With r²SCAN, we obtain for the (10-10) surface plane of hexagonal As2Ba3BiNa3 (P-62m) (thickness t = 21.2 Å) a surface energy per unit area of 0.6 J m⁻². With PBEsol, we obtain for tetragonal Ga2GeTe (I-42d) a Hill-averaged shear modulus GH of 29.67 GPa, a Young's modulus E in the Hill approximation of 74.90 GPa, an elastic stiffness constant C11 of 79.49 GPa, an elastic stiffness constant C12 of 39.56 GPa, an elastic stiffness constant C13 of 38.15 GPa and an elastic stiffness constant C33 of 81.85 GPa. With r²SCAN, we obtain for Zn substituting for In in Ag2In2Se3Te (C2) (1 in 8) a cell parameter a of 13.51 Å, a unit cell dimension b of 6.155 Å, a unit-cell parameter c of 6.226 Å, a doped-site bond distance d_avg, averaged over the 4 nearest neighbours of 2.511 Å and a volume change per atom of -1.862 %. With PET-OMat-S (machine-learned potential), we obtain for neutral titanium on the iridium site in hexagonal Ge3Ir2Ti3 (P-62m) (24-atom supercell, referenced to the pure elements) an E_f of 1.9 eV. With r2SCAN+D3(BJ), we obtain for a substitutional arsenic impurity at the tellurium site (site 3 of 3) in trigonal Mo2S5Te3W2 (P3m1) (1 of 9 replaced) a substitutional energy of 0.4 eV. With PBEsol, we obtain for the (100) surface plane of tetragonal AgRh2Sn2 (P4/mbm) (thickness t = 11.3 Å) a work function φ of 4.5 eV. With PET-OMat-S (machine-learned potential), we obtain for a neutral vanadium vacancy in rhombohedral Ga3VZn3 (R-3m) (28-atom supercell, referenced to the pure elements) an E_f of 2.0 eV. Calculations on Ti2ZnO (Cmcm) with PBEsol yield an average volume per atom of 12 Å3/atom.